First-principles data

formula	case	functional	remark	Ge 3d5/2 binding energy (referenced to the vacuum level of the adsorbate-free surface, calibrated to one measured line) [eV]	XPS chemical shift of Ge 3d5/2 from the substrate component [eV]
clean Ge(100)-p(2×2) surface with asymmetric dimers	surface Ge atom (bonded to 3 Ge, and to C of the adsorbate; 0.4 Å below the adsorbate-free surface's top heavy atom) beside reacted AlMe2Cl (split into CH3AlCl (on Ge) and CH3 (on Ge)), adsorbed at a surface density of 0.78 × 10¹⁴ per cm²	HSE06 ΔSCF on r²SCAN+rVV10 geometries	its lab check passed, but had no case like this; a 3p hole stands in for the 3d one; other products may be lower	33.87	0.05